Calculated properties

We ran DFT-PBEsol on the (001) surface of Sr8Ag in I4/mmm (8.8 Å film) (remark: doubtful: the k-mesh, or the interpolation on it, may be too coarse) and found that its work function is 2.65 eV.
We ran DFT-HSE06 on the (100) intermetallic SrZnGa surface in Imm2, no. 44 (9.2 Å thick film) and found that its work function is 3.33 eV.
We ran WC on the (100) surface plane of CaAu2GaGe (calcium gold gallium germanide) in P4/nmm, no. 129 (6.4 Å thick film) and found that its work function is 3.99 eV.
We ran DFT-PBEsol on the (110) surface of Ta8Ni in I4/mmm (6.7 Å film) and found that its work function is 4.88 eV.
When the (110) surface of Ir3CuAl4 in P4/mmm (8.4 Å film) is calculated with DFT-r2SCAN, the work function is 5.08 eV.
We ran DFT-HSE06 on the (11-20) surface of Nb2GaC in R-3m (9.4 Å film) and found that its work function is 3.57 eV.
When the (110) surface of Zr2Al3 in P4/m (9.4 Å film) is calculated with DFT-HSE06, the work function is 3.60 eV.
We ran vdW-DF2 on the (010) iridium sesquisulfide surface in Pbcn, no. 60 (6.0 Å thick film) (remark: doubtful) and found that its work function is 5.31 eV.
We ran HSEsol+SOC on a (100)-cut slab of HfTi2O (hafnium titanium oxide) (thickness t ≈ 9 Å (ordered-cell indices)) and found that its work function is 4.12 eV.
When the (110) intermetallic NbMo surface in Pm-3m, no. 221 (9.0 Å thick film) is calculated with DFT-r2SCAN, the work function is 4.46 eV.
When the (010) surface of Sc3NiZn2 in Cmmm (20.6 Å film) is calculated with rVV10, the work function is 4.10 eV.
When the (0001) surface of Hg in P63/mmc (13.3 Å film) is calculated with HISS (remark: doubtful), the work function is 4.47 eV. Measurements on Hg (solid, R-3m) find a work function of 4.46 eV (polycrystal, 173 K, photoemission).
When the (100) intermetallic Co2AgCu surface in I4/mmm, no. 139 (7.1 Å thick film) is calculated with DFT-HSE06, the work function is 4.03 eV.
We ran DFT-r2SCAN on the (0001) surface plane of Sc2Ni6Si (scandium nickel silicide) in P-3m1, no. 164 (15.9 Å thick film) and found that its work function is 4.59 eV.
When the (001) surface of Ba8Au2P in C2/m (14.8 Å film) is calculated with DFT-PBEsol, the work function is 2.46 eV.
We ran DFT-HSE06 on the (0001) surface of Mg2PtSn in P63/mmc (16.9 Å film) and found that its work function is 2.63 eV.
We ran DFT-HSE06 on the (110) intermetallic Au5In surface in P2/m, no. 10 (11.4 Å thick film) (remark: doubtful: the cells may differ in a second way, such as a distortion that only some of them made, so their differences needn't come from the stated change) and found that its work function is 4.69 eV.
We ran DFT-PBEsol on the (100) surface of HfAgZn in I4mm (7.6 Å film) and found that its work function is 4.09 eV.
We ran r²SCAN+D3(BJ) on the (11-20) surface plane of KTiS2 (potassium titanium sulfide) in R3m, no. 160 (5.3 Å thick film) and found that its work function is 3.03 eV.
When the (100) Sc3AsTe surface in P21/m, no. 11 (19.2 Å thick film) is calculated with DFT-HSE06, the work function is 2.76 eV.
When the (100) intermetallic TaZn8 surface in I4/mmm, no. 139 (12.3 Å thick film) is calculated with DFT-PBEsol, the work function is 4.28 eV.
We ran DFT-PBEsol on the (110) intermetallic ScZrRuGa surface in P4mm, no. 99 (9.2 Å thick film) and found that its work function is 4.14 eV.
We ran DFT-HSE06 on a sheet of Na2TcI6 in R-3 (2 layers) and found that its work function is 6.25 eV.
When the (10-11) intermetallic Co2Pd3 surface in R-3m, no. 166 (9.2 Å thick film) is calculated with DFT-PBEsol, the work function is 4.87 eV.
We ran DFT-HSE06 on the (110) surface plane of Hf4VN4 (hafnium vanadium nitride) in I4/m, no. 87 (9.8 Å thick film) and found that its work function is 2.77 eV.
When the (100) intermetallic CrPtNi3 surface in C2/m, no. 12 (19.0 Å thick film) is calculated with DFT-r2SCAN, the work function is 4.47 eV.
When the (10-10) surface plane of Hf6CuTe2 (hafnium copper telluride) in P-62m, no. 189 (13.0 Å thick film) is calculated with DFT-r2SCAN, the work function is 3.73 eV.
We ran DFT-r2SCAN on the (100) surface of Ta4Mo in I4/m (14.6 Å film) and found that its work function is 4.03 eV.
When the (001) surface plane of Y2FeC2 (yttrium iron carbide) in C2/m, no. 12 (22.5 Å thick film) is calculated with HSE12s (remark: doubtful), the work function is 2.29 eV.
We ran r²SCAN+SOC on the (110) surface plane of Pd5Ge (palladium germanide) in C2/m, no. 12 (13.3 Å thick film) and found that its work function is 4.99 eV.
We ran vdW-DF-cx on a (001)-cut slab of intermetallic Mg2Sc2Zr (thickness t ≈ 11 Å (ordered-cell indices)) and found that its work function is 2.47 eV.
We ran r²SCAN+SOC on the (11-20) surface plane of Zr2S (zirconium sulfide) in P-3m1, no. 164 (14.1 Å thick film) and found that its work function is 3.27 eV.